DFT results

Compound, Symmetry, System, Theory, Remark, Average phonon-defect scattering rate at 1.5 THz due to the mass difference only [ns⁻¹]
GaInZnO4, "R3m, rhombohedral", "La_Zn defect, modeled as ordered, q = +1 defects at 1E20/cm³, no phonon scattering by electrons or holes", HSE06 (partly with r2SCAN force constants) + T-matrix and Boltzmann transport, "the same calculation in r2SCAN missed its lab check on dopants that give free carriers; the real, disordered material conducts heat much less well", 0.96